First-principles data

Task: estimate the DFT (r2SCAN) result for the lead nickel protactinium sulfide Pb2NiPaS5 in Cmc21.
Answer: net magnetization 0.0 μB/atom

Task: estimate the r²SCAN+U shifted to the HSE06 gap result for Fe2O4B in P21/c.
Answer: RI at 589 nm (vibration direction 9° from a) 2.17, refractive index nb at 589 nm 2.20 and index of refraction at 589 nm almost perpendicular to the ab-plane 2.27

Task: estimate the DFT (r2SCAN) result for Sr3Zn4Sn4 in Immm.
Answer: number of 3d electrons per zinc atom in filled states 10, normalized first moment of the occupied Zn 3d projected density of states about EF -7.47 eV, number of 5s electrons per tin atom in filled states 1.7, normalized first moment of the occupied Sn 5s projected density of states about EF -7.18 eV, number of 5p electrons per tin atom in filled states 3.7 and normalized first moment of the occupied Sn 5p projected density of states about EF -2.26 eV

Q: What does r²SCAN+rVV10 give for the Ca-Y-Bi compound CaY5Bi6 in C2/m?
A: The average interband ε₂ between 800 and 2500 nm is 13.

Q: What does DFT (r2SCAN) give for ordered TaW1.5Mo0.5 in Cmmm?
A: The unscreened intraband plasma energy is 6.90 eV, the minimum principal-axis bare plasma energy ħω_p,min is 6.66 eV, the −ε′/ε″ (633 nm) is 0.22, the solar absorptance at zero transmittance is 36 %, the visible light transmittance of a 10 nm film is 21 % and the bandwidth of hyperbolic dispersion is 0.00 eV.

Task: estimate the DFT (r2SCAN) result for SnAl3IrY3Ge in P-6.
Answer: R(450 nm) 49 %, R(550 nm) 50 %, R(633 nm) 49 % and R(650 nm) 50 %

Task: estimate the DFT (r2SCAN) result for the Pt-Cu-Ga compound Pt6Cu5Ga in Immm.
Answer: ⟨q_Bader⟩(Pt) -0.49 e, ⟨q_Bader⟩(Cu) 0.40 e and ⟨q_Bader⟩(Ga) 0.94 e

Task: estimate the r²SCAN+rVV10 result for Rb2AsBr5 in I4mm.
Answer: calculated direct gap Eg^dir 3.00 eV

Q: What does r²SCAN+U give for the lithium titanium oxide LiTiO2 in Fddd?
A: The hole effective mass along [001] is 1.7 m₀, the mh* along a is 4.9 m₀ and the hole effective mass along b is 16 m₀.

Task: estimate the DFT (r2SCAN) result for the Mn-Pd-Pt compound MnPd2Pt5 in I4/mmm.
Answer: unscreened intraband plasma energy 5.43 eV, minimum principal-axis bare plasma energy ħω_p,min 4.39 eV, −ε′/ε″ (633 nm) 0.61, solar absorptance at zero transmittance 26 %, visible light transmittance of a 10 nm film 17 % and bandwidth of hyperbolic dispersion 0.00 eV

Q: What does DFT (r2SCAN) give for the Pt-Zn compound Pt3Zn4 in R-3m?
A: The R(450 nm) is 58 %, the R(550 nm) is 58 %, the R(633 nm) is 62 % and the R(650 nm) is 62 %.

Task: estimate the DFT (r2SCAN) result for the rubidium lithium uranium sulfide RbLi3U4S12 in Im-3.
Answer: net magnetization 0.0 μB/atom

Q: What does DFT (r2SCAN) give for ordered RhGa0.8Al0.2 in P4/mmm?
A: The R(450 nm) is 47 %, the R(550 nm) is 45 %, the R(633 nm) is 43 % and the R(650 nm) is 43 %.

Task: estimate the DFT (r2SCAN) result for the V-W-Mo compound VW6Mo in Cmmm.
Answer: elastic modulus c11 522 GPa, elastic modulus c12 190 GPa, elastic modulus c13 190 GPa, elastic modulus c22 485 GPa, elastic modulus c23 223 GPa and elastic modulus c33 484 GPa

Task: estimate the DFT (r2SCAN) result for the Sc-Hf-Fe compound ScHf2Fe in Cmcm.
Answer: EFG Vzz (Sc) 2.92 ×10²¹ V/m², (Vxx − Vyy)/Vzz at the Sc site 0.81, absolute value of eQV_zz/h at the scandium nucleus 15.5 MHz, highest Sc NQR frequency 3.09 MHz, EFG Vzz (Hf) -3.42 ×10²¹ V/m² and (Vxx − Vyy)/Vzz at the Hf site 0.42

Task: estimate the r²SCAN+rVV10 result for MoSe4Cl in P-1.
Answer: number of 4d electrons per molybdenum atom in filled states 5.1, number of 4p electrons per selenium atom in filled states 4.0, Se 4p-band center vs. VBM (occupied states) -3.19 eV, number of 3p electrons per chlorine atom in filled states 5.5 and Cl 3p-band center vs. VBM (occupied states) -1.84 eV